Calculated properties

aqueous-phase scission of the gallium–arsenic bond in Ga(OH)₂(H₂O)-AsH₂ (a molecular model for GaAs) by H₃PO₄, 6 additional explicit waters, etchant concentration 1 mol/L, via initial coordination of the entering group to the metal; r2SCAN-D4/SMD//B3LYP-D4 (remark: this method missed its lab check; the change with temperature is unreliable; the metal has fewer neighbors than in many solids, so may react far more easily than its film; the metal may hold too few waters; ωB97M-V's barriers on metals are below measured ones); log10 of the Eyring rate constant per bond (s⁻¹) at 80 °C and 1 M etchant 2.8; log10 of the Eyring rate constant per bond (s⁻¹) at 160 °C and 1 M etchant 4.6
Ge–H cleavage of GeH(GeH₃)₂-H by OH⁻ (germanium cluster model, aqueous), explicit solvation by 6 extra waters, 1 molar etchant, direct channel, not via an adduct; r2SCAN-D4/SMD//B3LYP-D4 (remark: this method missed its lab check; the change with temperature is unreliable; ωB97M-V's barriers for Ge and SiGe are far above those from measured etch rates); log10 of the Eyring rate constant per bond (s⁻¹) at 80 °C and 1 M etchant -6.2
bond-cleaving attack of water, assisted by H₃PO₄, on the Si–O bond of the SiON cluster model Si(NH₂)₃-OSiH₃ in the aqueous phase, associative pathway, 3 additional explicit waters, etchant concentration 1 mol/L; r2SCAN-D4/SMD//B3LYP-D4 (remark: this method missed its lab check; the change with temperature is unreliable; probably overstates the barrier, as another protonated group would leave first); log10 of the Eyring rate constant per bond (s⁻¹) at 80 °C and 1 M etchant -0.9; log10 of the Eyring rate constant per bond (s⁻¹) at 160 °C and 1 M etchant 1.6
Si–O bond-breaking reaction of the SiO₂ model cluster Si(OSiH₃)₃-OH with HF and H₃PO₄ in water, microsolvated by 3 additional H2O, c(preassociated etchant) = 1 mol/L, associative path; r2SCAN-D4/SMD//B3LYP-D4 (remark: this method missed its lab check; the change with temperature is unreliable); common logarithm of the transition-state theory (TST) rate per bond per second with 1 molar pre-associated etchant at 80 °C 4.1; common logarithm of the transition-state theory (TST) rate per bond per second with 1 molar pre-associated etchant at 160 °C 3.7